When P2Se3 (diphosphorus triselenide) (No. 199) is calculated with r2SCAN, the formation energy is 0.0 eV per atom.
We ran r2SCAN+rVV10 on AcSe (No. 194) and found that its formation energy is -2.2 eV per atom.
When CdNa2S2 (No. 14) is calculated with r2SCAN+rVV10, the formation energy is -1.1 eV per atom.
We ran PBE on Pt2GdSi2 (No. 129) and found that its formation energy is -1.1 eV per atom.
We ran r2SCAN on PdPb2F6 (No. 64) and found that its formation energy is -2.2 eV per atom.
When Cu(OH)F (copper hydroxyfluoride) (No. 7) is calculated with r2SCAN, the formation energy is -1.3 eV per atom.
When Bi2NiU (No. 129) is calculated with PBEsol, the formation energy is 0.0 eV per atom.
We ran PBE on Mn2LaGe2 (No. 139) and found that its formation energy is -0.5 eV per atom.
We ran PBE+U on NiFePO4F (No. 15) and found that its formation energy is -2.2 eV per atom.
When B2 OsHf is calculated with r2SCAN, the formation energy is -0.8 eV per atom. As measured, it has a formation enthalpy of -93.4 kJ/mol.
When SnHgSr2 (No. 225) is calculated with r2SCAN, the formation energy is -0.7 eV per atom.
We ran r2SCAN on NiLuP (No. 194) and found that its formation energy is -1.3 eV per atom.
We ran r2SCAN on Co2La (No. 160) and found that its formation energy is 0.1 eV per atom.
When Bi2LiSbO6 (No. 14) is calculated with HSE06, the formation energy is -1.4 eV per atom.
When Li2Si2O5 (lithium disilicate) (No. 5) is calculated with r2SCAN, the formation energy is -2.7 eV per atom. When Li2Si2O5 (phase not stated) is measured, the formation enthalpy is -2560.9 kJ/mol (single crystal, 298.15 K, solution calorimetry).
We ran PBE on AlEr2Si2 (No. 71) and found that its formation energy is -0.7 eV per atom.